{"formula": "AlGaIn2S6", "sg": "R3", "case": "neutral hydrogen interstitial defect, 30-atom cell, from the pure elements", "xc": "PET-MAD-S 1.6 (machine-learned potential)", "defect formation energy [eV]": 0.39}
{"formula": "NbTaLi2O6(010) slab", "sg": "Amm2", "case": "9.8 Å film", "xc": "MACE-MPA-0 (machine-learned potential)", "surface energy γ [J/m^2]": 0.31}